{"compound": "hydroxylated w-ZnO(101̄0), 3.0 OH_t + 3.0 OH_b + 3.0 H₂O per nm²", "system": "surface O atom (bonded to H and Zn, and to Zr of the adsorbate; donating an H bond to O; level with the adsorbate-free surface's top heavy atom) beside the adsorbed product of the step O-H* + Zr(NMe2)4 → O-Zr(NMe2)3* + HNMe2, adsorbed at a surface density of 0.75 × 10¹⁴ per cm²", "method": "HSE06 ΔSCF on r2SCAN+rVV10 geometries", "remark": "its lab check passed, but had no case like this; the product may have lower forms", "O 1s core-level binding energy (CLBE, from the surface's pre-adsorption vacuum level, aligned to one measured peak) [eV]": 535.49, "ΔBE(O 1s) vs. the substrate peak [eV]": 0.54}
{"compound": "the aqueous cleavage of the Mo-O bond of MoO2(OH)-OMoO2OH (a cluster model of MoO3) by two HF", "system": "3 further explicit waters, etchant at 1 mol/L, its parts already together, a path on which the metal first binds the new group", "method": "ωB97M-V/SMD//B3LYP-D4", "remark": "this method missed its lab check; a lower path may exist; the metal has fewer neighbors than in many solids, so may react far more easily than its film; the metal may hold too few waters; ωB97M-V's barriers on metals are below measured ones; forms with a further bridge, which can be much lower, were left out", "ΔE‡_elec(gas) contribution to ΔG‡ (25 °C) [kJ mol⁻¹]": -15.0, "solvation part of ΔG_act (continuum model, T = 25 °C) [kJ mol⁻¹]": 38.9, "zero-point energy contribution to the Gibbs free energy of activation at 25 °C [kJ mol⁻¹]": -1.0, "thermal enthalpy contribution to the Gibbs free energy of activation at 25 °C [kJ mol⁻¹]": -0.4, "entropic contribution (−TΔS‡) to the Gibbs free energy of activation at 25 °C [kJ mol⁻¹]": -0.9}